r2SCAN+rVV10 run on VCo8 intermetallic (space group I4/mmm, #139), neutral missing Co atom (Va_Co) (next to 11 Co and 1 V), 27-atom cell, V-rich growth conditions (remark: doubtful) finished: defect formation energy = 1.9 eV
SevenNet-0 (machine-learned potential) run on InGa4NAs4 (space group R3m, #160), neutral missing Ga atom (v_Ga) (site 1 of 4), vs. pure elements, 40 atoms/cell finished: defect formation energy = 1.6 eV